DFT results

Compound & Symmetry & Case & Functional & Remark & Surface energy per unit area [J/m^2] & measured \\
\hline
MoPt2-type VPt2 & Immm & (001) surface, 16.8 Å film & MEAM (force field) & - & 2.91 & - \\
In2Bi & P63/mmc & (11-20) surface, 5.4 Å film & PBEsol & - & 0.37 & - \\
(10$\bar{1}$0) wurtzite ZnSe surface & No. 186 & 7.0 Å film & PET-OMat-S (machine-learned potential) & - & 0.26 & ZnSe (F-43m): surface energy 0.6 J/m² ((110) face, fracture energy, fracture experiments) \\
(11$\bar{2}$0) ordered ZnS$_{0.5}$Te$_{0.5}$ surface & No. 156 & 8.1 Å film & PET-MAD-S 1.6 (machine-learned potential) & - & 0.24 & - \\
(100) Sc$_{2}$AlN$_{3}$ surface & No. 12 & 4.6 Å film & r²SCAN & doubtful: it includes the strain energy of another functional's geometry & 3.37 & - \\
InAlS3 & R-3 & (10-10) surface, 3.7 Å film & LDA & doubtful: it includes the strain energy of another functional's geometry & 0.39 & - \\
(11$\bar{2}$0) CGeSi$_{6}$ surface & No. 156 & 7.4 Å film & PBE & - & 0.69 & - \\
(10$\bar{1}$0) Ni$_{2}$In$_{3}$ surface & No. 164 & 7.5 Å film & SevenNet-0 (machine-learned potential) & - & 0.93 & - \\
(110) TiSiGe surface & No. 22 & 8.4 Å film & MACE-MPA-0 (machine-learned potential) & - & 1.93 & - \\
(001) ZnS surface & No. 136 & 7.6 Å film & PBEsol & - & 0.54 & - \\
awaruite (Ni$_{3}$Fe) & - & (111)-oriented surface, 8.2 Å film & PBEsol & doubtful: it includes the strain energy of another functional's geometry & 2.38 & - \\
zinc-blende GaP & F-43m & (110) surface, 15.6 Å film & PET-MAD-S 1.6 (machine-learned potential) & - & 0.88 & surface energy 1.5 J/m² (single crystal, (110) face, indentation bend fracture) \\
(010) InGa$_{3}$P$_{2}$As$_{2}$ surface & No. 8 & 6.0 Å film & SevenNet-l3i5 (machine-learned potential) & - & 0.62 & - \\
(0001) beta-MoSi$_{2}$ surface & No. 180 & 11.0 Å film & vdW-DF-C09 & doubtful: it includes the strain energy of another functional's geometry & 2.55 & - \\
(100) PtNi$_{4}$ surface & No. 12 & 7.2 Å film & PBEsol & - & 2.31 & - \\
(110) MgO surface & No. 225 & 13.4 Å film & LAK & doubtful: it includes the strain energy of another functional's geometry & 2.47 & MgO (Fm-3m): mean surface energy 1.04 J/m² (powder, heat of solution) \\